SnWO4 (P21/c) | r2SCAN meta-GGA | average vibrational frequency of the tin atoms: 108 cm^-1 | average vibrational frequency of the tungsten atoms: 191 cm^-1 | average vibrational frequency of the oxygen atoms: 439 cm^-1
sulvanite (Cu$_3$VS$_4$) | r2SCAN meta-GGA | average vibrational frequency of the copper atoms: 143 cm^-1 | average vibrational frequency of the vanadium atoms: 323 cm^-1 | average vibrational frequency of the sulfur atoms: 284 cm^-1
Cu$_2$ZnSiTe$_2$S$_2$ (Fmm2) | r2SCAN meta-GGA | average vibrational frequency of the copper atoms: 120 cm^-1 | average vibrational frequency of the zinc atoms: 127 cm^-1 | average vibrational frequency of the silicon atoms: 337 cm^-1 | average vibrational frequency of the tellurium atoms: 125 cm^-1 | average vibrational frequency of the sulfur atoms: 255 cm^-1
Te$_2$O$_3$F$_2$ (P$\bar{1}$) | r2SCAN+rVV10 | average vibrational frequency of the tellurium atoms: 180 cm^-1 | average vibrational frequency of the oxygen atoms: 432 cm^-1 | average vibrational frequency of the fluorine atoms: 276 cm^-1